First-principles data

When a Zr atom (bonded to 5 O at 2.01 to 2.19 Å and 1 Al at 3.15 Å; 2.1 Å from the defect's centre; 1.0 Å into the amorphous ZrO2 from the interface) at an O vacancy (charge 0; 0.1 Å into the amorphous Al2O3 from the interface) in a stack of bilayer of a-ZrO2 on top of a-Al2O3 is calculated with DFT-HSE06 (remark: one small model of the interface), the intrinsic-atomic-orbital (IAO) charge of Zr (ground state) is 1.48 e.